First-principles data

NiAs-type RhTe(10-10) on top of TiSi2(111) [Fddd] / r²SCAN+rVV10 / work of separation: 2.11 J/m² / shortest distance across: 2.28 Å / contact potential: 0.231 eV
Fm-3m Al(100) on I4/mcm TlInTe2(211), fit 4 / r²SCAN+rVV10 (remark: this method failed a lab check: work of separation) / work of separation: 0.628 J/m²